Simulation summary

At the r2SCAN with HSE06 band edges level, N replacing O (N_{O}) in rhombohedral Sr3ZnPdO6 (space group R-3c) shows an emission bandwidth at 300 K for hole capture by a center of charge -1 of 0.49 eV.